Computed values

formula; space group; method; calculated E_g [eV]
AlBN2; P-6m2; r²SCAN; 2.87